Within r2SCAN, the (001) surface of Ti6CO2 in Pnnm (slab thickness = 17.8 Å) is found to have an electronic DOS in a window of about ±0.2 eV centered on the Fermi energy of 0.678 states/eV per atom.